Rb6Fr2Te3Se (#42) was studied in DFT-PBEsol, where its aggregate compressional wave velocity VP equals 2.233 km s⁻¹, its polycrystalline transverse sound velocity equals 1.136 km s⁻¹ and its θD^el equals 102.7 K.
Within PET-OMat-S (machine-learned potential), Sr4Zn (Pm-3m) is found to have an aggregate compressional wave velocity VP of 2.793 km s⁻¹, a polycrystalline transverse sound velocity of 1.466 km s⁻¹ and a θD^el of 133.1 K.
CdMg3As8 (#21) was studied in DFT (r2SCAN), where its aggregate compressional wave velocity VP equals 4.001 km s⁻¹, its polycrystalline transverse sound velocity equals 2.156 km s⁻¹ and its θD^el equals 246.8 K.
Within DFT-PBEsol, Fe5Si (Cmmm) (remark: doubtful: it relaxed to a cell whose proportions differ from the given one's by over 8%) is found to have an aggregate compressional wave velocity VP of 6.993 km s⁻¹, a polycrystalline transverse sound velocity of 3.781 km s⁻¹ and a θD^el of 572.2 K.